We ran PBEsol on Au2CuSn3 (R-3c, #167) (under an applied pressure of 1.5 GPa) and found that its a-axis lattice constant is 7.391 Å, its cell length c is 15.91 Å, its ρ is 10.77 g/cm3, its mean nearest-neighbour (NN) spacing is 2.672 Å, its shortest Cu nearest-neighbour distance is 2.589 Å and its longest center-to-vertex distance in the Cu coordination polyhedron is 2.785 Å.